formula & symmetry & system & functional & remark & result & observed \\
\hline
MoS2 & - & sheet & PBEsol & - & lattice constant a 3.140 Å; geometric thickness (center to center of the outermost atoms) 3.119 Å & - \\
hexagonal Si2CGe(10-10) surface & P63mc & 5.9 Å film & PBEsol & - & calculated E_gap 0.00 eV & - \\
TaNb3N4 & P-6m2 & (11-20) surface, 7.4 Å film & PBEsol & - & WF 4.06 eV & - \\
hexagonal NiPd(11-20) surface & P-6m2 & 5.4 Å film & PBE & - & N(E) within ~0.2 eV of EF 1.719 states/eV per atom; spin polarization P close to the Fermi level -77.29 %; highest spin moment of any atom 0.974 μ_B & - \\
hexagonal MoSnSe4 & P-6m2 & Sb incorporated on the Sn sublattice (Sb_Sn), 1 in 4 & rev-vdW-DF2 & - & substitution energy E_sub 0.24 eV & - \\
B19 TiPt & Pmma & Co substituting for Pt, 1 in 16 & MACE-MPA-0 (machine-learned potential) & - & substitution energy E_sub 1.24 eV & - \\
orthorhombic SnIn3 & Cmmm & - & revPBE+D3 & - & calculated E_gap 0.00 eV & SnIn3 (I4/mmm): band gap = 0 eV (a metal, no gap) \\
trigonal GaInNAs(11-20) surface & P3m1 & 7.5 Å film & r2SCAN+rVV10 & - & electron affinity 4.51 eV & - \\
tetragonal Sc2PCl3 & P4/mmm & Hf incorporated on the Sc sublattice (Hf_Sc), 1 in 8 & PBE & - & N(E) within ~0.4 eV of EF 0.276 states/eV per atom & - \\
orthorhombic Sc2YN3(010) surface & Immm & 9.3 Å film & PBEsol & - & surface energy σ 1.18 J/m^2 & - \\
pyrite cobalt disulfide & - & Cl incorporated on the S sublattice (Cl_S), 1 in 16 & PBEsol & - & substitution energy E_sub 0.71 eV & - \\
orthorhombic InOBr (indium oxybromide) & Pmmn & 2D sheet, 2 layers & rev-vdW-DF2 & - & electron affinity 5.28 eV & - \\
monoclinic Ge2SiN4 & Pm & In incorporated on the Ge sublattice (In_Ge) (site 3 of 4), 1 in 12 & PBEsol+D3 & doubtful: the moment doesn't fit the electron count, so bands are partly filled on this k-mesh & net μ_spin per cell 0.702 μ_B; highest spin moment of any atom 0.189 μ_B & - \\
tetragonal CuAg & P4/nmm & Cd incorporated on the Cu sublattice (Cd_Cu), 6.25% Cd & r2SCAN & - & lattice constant a 2.838 Å; lattice parameter c 7.301 Å; avg. dopant–NN distance (12 neighbors) 2.766 Å; ΔV_atom/V_atom 2.050 % & - \\
monoclinic Ga5InTe6 & Cm & - & SevenNet-0+D3(BJ) (machine-learned potential) & - & G_Hill 10.01 GPa; VRH-averaged elastic modulus E 26.44 GPa; Poisson's ratio from the Hill-averaged bulk and shear moduli 0.320 & - \\
Al5PAs4 & Imm2 & (100) surface, 4.0 Å film & PBE & - & average nearest-neighbor distance 2.377 Å; height difference between the highest and lowest nuclei in the film 2.623 Å; minimum distance between any two atoms 2.302 Å & - \\
montroydite (mercuric oxide) & - & Br incorporated on the O sublattice (Br_O), 1 in 16 & LDA & doubtful: it includes the strain energy of another functional's geometry & substitution energy E_sub 2.21 eV & - \\
L10 iron platinum(110) surface & - & 11.4 Å film & MEAM (force field) & - & surface energy σ 2.76 J/m^2 & - \\
rutile-type osmium dioxide(001) surface & - & 8.0 Å film & PW91 & - & surface energy σ 2.12 J/m^2 & - \\
hexagonal SnNaP(11-20) surface & P63mc & 5.9 Å film & PBE0@PBE & - & calculated direct gap Eg,dir 2.170 eV & - \\
cubic CuZnNi2(110) surface & Fm-3m & 8.0 Å film & WC & doubtful: it includes the strain energy of another functional's geometry & surface energy σ 1.92 J/m^2 & - \\
tetragonal Na2Cs2PBr & P4mm & - & PBE & - & bulk elastic modulus 12 GPa & - \\
rhombohedral ordered Sc0.5In0.5N & R-3m & neutral N vacancy defect (Vac_N) (next to 6 In), 32-atom cell, from the pure elements & PBE & doubtful & defect formation energy 1.21 eV & - \\
delta-Al3Pd2 & - & Ga incorporated on the Al sublattice (Ga_Al) (6-fold site), 1 in 18 & r2SCAN & - & N(E) within ~0.4 eV of EF 0.223 states/eV per atom & - \\